DFT results

1. Sc2Rh6B (Fm-3m): r2SCAN meta-GGA density of states within about 0.2 eV of the Fermi level 0.604 states/eV per atom